Calculated properties

With r2SCAN+rVV10, we obtain for YB3O6 (P-1, no. 2) a net magnetic moment μ of 0.00 μB/atom.

Calculations on Fe5Pt3 (Cmmm, no. 65) with r2SCAN yield a rigidity modulus of 54 GPa and an elastic modulus of 149 GPa.

With HSE06, we obtain for Sr10O(AsO4)6 (P-6, no. 174) an enthalpy of formation of -2.39 eV atom⁻¹.

Calculations on B17PN18 (P-6m2) with HSE06+D3 yield a net magnetic moment μ of 0.00 μB/atom.

With r2SCAN+rVV10, we obtain for LiSbTe2 (R-3m, no. 166) a mean atomic volume of 28.2 Å³ per atom.

Calculations on CuF2 (Cmc21) with HSE06+D3 yield an enthalpy of formation of -1.68 eV atom⁻¹. In the lab, CuF2 (P21/c) shows a formation enthalpy of -126.9 kcal/mol (298 K).

Calculations on InGa3(BO3)4 (R-3, no. 148) with r2SCAN+rVV10 yield a mass per unit volume of 5.18 g/cc, a ΔE vs. competing phases of 3 meV atom⁻¹ and a crystal binding energy relative to isolated atoms of 5.94 eV atom⁻¹.

With r2SCAN, we obtain for Sc3B5Bi (P-6m2, no. 187) an enthalpy of formation of -0.77 eV atom⁻¹.

Calculations on the (010) surface plane of Zr3Sn (Cmcm, no. 63) (sites: 1) with RPA, on RPBE's structures yield a H adsorption energy (RPA) of 0.18 eV.

With QSGW with the vertex, we obtain for NaLi2Sb (Fm-3m, no. 225) a quasiparticle band gap from QSGW including vertex corrections of 1.84 eV and a lowest direct QP bandgap (QSGW incl. vertex correction) of 2.94 eV.

With HSE06, we obtain for zinc-blende BeTe a theoretical direct band gap of 4.49 eV. In the lab, it shows a smallest direct gap of 4.1 eV (298 K).

With HSE06, we obtain for SrLa2O4 (Fd-3m) a theoretical band-gap energy of 5.14 eV.

With r2SCAN+rVV10, we obtain for the (12-32) surface plane of BaThO3 (R3c, no. 161) a surface formation energy of 1.22 J m⁻².

Calculations on Hf2C (Fd-3m, no. 227) with r2SCAN yield a bulk modulus K of 153 GPa.

With r2SCAN, we obtain for the (210) surface plane of Tm2GeO5 (Pnma, no. 62) a *OH adsorption energy ΔE from r2SCAN of 1.25 eV.

Calculations on K7LiSi8 (Pa-3, no. 205) with r2SCAN+rVV10 yield an enthalpy of formation of -0.17 eV atom⁻¹.

With r2SCAN, without spin-orbit coupling, over all directions, we obtain for chalcopyrite CuAlS2 a m_e* of 0.41 m_0. Measurements on it find an electron mass of 0.12 m_e (single crystal, exciton reflectivity analysis).

With r2SCAN+rVV10, we obtain for TaWTe (P4/nmm) a net magnetic moment μ of 0.00 μB/atom.

With r2SCAN, we obtain for CoOs4Ir4Au (P-3m1, no. 164) (remark: the magnetic order is undecided) a largest local moment of 2.10 μ_B, a saturation magnetic polarisation J_s of 0.00 T, an absolute spin polarisation at the Fermi level of 0.00 % and a min(E_non-FM) − E_FM of -1 meV per magnetic atom.

With HSE06, we obtain for InAt (Fm-3m, no. 225) a mean atomic volume of 45.3 Å³ per atom.

With r2SCAN, we obtain for the (001) surface of Ag (Im-3m) a surface formation energy of 1.06 J m⁻². As measured, Ag (Fm-3m) has a mean surface energy of 1.14 J/m².

Calculations on CuCrO4 (Cmcm, no. 63) with r2SCAN+U+rVV10 yield a mean atomic volume of 11.6 Å³ per atom.

Calculations on Mg3Mn2Ti5N10 (P-1) with r2SCAN yield a mass per unit volume of 4.73 g/cc, a ΔE vs. competing phases of 33 meV atom⁻¹, a crystal binding energy relative to isolated atoms of 5.56 eV atom⁻¹ and a total DOS at the Fermi energy of 0.11 per eV per atom.

With r2SCAN, we obtain for HfSeS (P3m1, no. 156) an enthalpy of formation of -1.68 eV atom⁻¹.

Calculations on Mg(OH)F (P-3m1) with r2SCAN+rVV10, without spin-orbit coupling, over all directions yield a m_e* of 0.54 m_0.

Calculations on the (100) surface plane of LuInF6 (Pmn21, no. 31) with r2SCAN yield an ionisation energy of 9.62 eV.

With r2SCAN, we obtain for Zn19Zr19NbN40 (Cm, no. 8) a net magnetic moment μ of 0.00 μB/atom.

With r2SCAN, we obtain for Ni6Ge2Si (P-62m, no. 189) a bulk modulus K of 187 GPa.

With HSE06, we obtain for Li2SrSiO4 (P3121, no. 152) a theoretical band-gap energy of 6.47 eV.

With r2SCAN+rVV10, we obtain for Sr2Ta2O7 (Cmc21, no. 36) a bulk modulus K of 117 GPa.

Calculations on Er5Pd2Au (P4/ncc, no. 130) with r2SCAN yield a bulk modulus K of 71 GPa.

Calculations on the (11-20) surface of Cs3LaThSnS6 (P6322) with r2SCAN+rVV10 yield a surface formation energy of 0.51 J m⁻².